Calculated properties

| crystal | space group | case | method | work function φ [eV] | expt. |
|---|---|---|---|---|---|
| magnesium zinc oxide (Mg2ZnO3) | #164 | (10-10) facet, film thickness 10.3 Å | PBEsol | 4.00 | - |
| FeSi-type CoSi | - | (001) facet, film thickness 6.6 Å | LDA | 4.73 | CoSi (P213): work function 4.87 eV (polycrystal) |
| Cu-Al compound Cu2Al3 | #164 | (10-10) facet, film thickness 14.4 Å | PBEsol | 4.56 | - |
| rubidium samarium sulfide (RbSmS2) | #166 | (11-20) facet, film thickness 6.2 Å | PBEsol | 3.75 | - |